| Crystal | Space group | System | Theory | net magnetic moment μ [Bohr magnetons per atom] |
|---|---|---|---|---|
| Co3Fe4Mn | Pmmm | on the lattice of Fe4Pt3Mn | HISS | 2.87 |
| H6KMnNa | F-43m | - | PBEsol | 0.33 |